Simulation summary

We ran HSE03 on SnSiO4 (P2) (-2% biaxial strain in the (001) plane) and found that its theoretical smallest direct gap is 4.229 eV. We ran r2SCAN+SOC on AlB3N4 (Imm2) (at 3 GPa) and found that its theoretical smallest direct gap is 3.245 eV.